{"compound": "amorphous InGaZnO4 (cooled at 3 K/ps)", "system": "O atom (bonded to 3 In and 1 Ga; 3.10 Å from the defect) at an O vacancy holding two H (charge 0; as two H on metals; the missing O was bonded to 2 In and 1 Zn; nearest metals In at 2.0 Å, In at 2.1 Å, Zn at 2.2 Å, Ga at 2.9 Å and Zn at 3.3 Å)", "method": "r²SCAN", "remark": "such values missed their lab check; a learned potential made the glass", "NQCC C_Q for ¹⁷O [MHz]": 1.90, "quadrupole asymmetry parameter η": 0.89}